When the Cd(Ti) defect in Ti2WMoSe8 (space group Imm2, orthorhombic) (1 out of 4) is calculated with rVV10, the substitutional energy is 3.08 eV.
We ran SOGGA on the Ag(Ni) defect in RuPt2NiAl4 (space group I4/mmm, tetragonal) (1 out of 4) and found that its substitutional energy is 1.11 eV.
When Nb substituting for Ta (15-fold site) in Ta7Ni6 (space group R-3m) (1 in 28) is calculated with DFT-HSE06, the substitutional energy is 0.14 eV.
We ran DFT-PBEsol on a substitutional vanadium impurity at the Ti site (next to 8 Rh and 4 Ti) in Ti3IrRh2 (space group P4/mmm, tetragonal) (1 out of 12) and found that its substitutional energy is 1.05 eV.
When the Mo(Ta) defect in Tl3TaS4 (space group I-43m, cubic) (1 out of 4) is calculated with SevenNet-0 (machine-learned potential), the substitutional energy is 1.51 eV.
When the As(Se) defect (site 2 of 4) in FeSb2Se4 (space group P-1, triclinic) (1 out of 16) is calculated with DFT-r2SCAN (remark: not the ground state; doubtful), the substitutional energy is 0.82 eV.
We ran DFT-r2SCAN on the Se(W) defect (site 2 of 2) in monoclinic tungsten(VI) oxide (space group P21/c, monoclinic) (1 out of 8) and found that its substitutional energy is 9.20 eV.
We ran PET-OMAD-S (machine-learned potential) on the Pb(Ag) defect (site 3 of 4) in Ag7Al (space group Pmmm, orthorhombic) (1 out of 28) and found that its substitutional energy is 0.62 eV.
When the Au(Co) defect (site 2 of 3) in Sr2RuCo3Ge4 (space group C222, orthorhombic) (1 out of 9) is calculated with r2SCAN+rVV10 (remark: doubtful: it includes the strain energy of another functional's geometry), the substitutional energy is -0.24 eV.
When the Ta(Nb) defect in Zr3NbTe8 (space group R-3m, rhombohedral) (1 out of 4) is calculated with rev-vdW-DF2 (remark: doubtful: it includes the strain energy of another functional's geometry), the substitutional energy is 0.26 eV.
We ran r2SCAN+rVV10 on the Br(Se) defect in Sn4SeTe3 (space group Cmmm, orthorhombic) (1 out of 4) (remark: doubtful: it includes the strain energy of another functional's geometry) and found that its substitutional energy is 0.18 eV.
We ran rev-vdW-DF2 on the Zn(Al) defect in MgLa2Al (space group P4/mmm, tetragonal) (1 out of 8) (remark: doubtful: it includes the strain energy of another functional's geometry) and found that its substitutional energy is 0.07 eV.
When Sn substituting for Zn in Cu2ZnSiS4 (space group Pmn21) (1 in 4) is calculated with DFT (LDA) (remark: doubtful: it includes the strain energy of another functional's geometry), the substitutional energy is 1.53 eV.
We ran PET-OMat-S (machine-learned potential) on the Ti(Ba) defect in cubic barium disilicide (1 out of 8) and found that its substitutional energy is 2.13 eV.
When the Pb(Mg) defect (site 3 of 3) in Mg3NbIr4 (space group P4/mmm, tetragonal) (1 out of 12) is calculated with DFT-r2SCAN, the substitutional energy is 1.58 eV.
When the As(Se) defect (site 3 of 4) in W3MoS2Se4Te2 (space group P3m1, trigonal) (1 out of 12) is calculated with rev-vdW-DF2, the substitutional energy is 1.36 eV.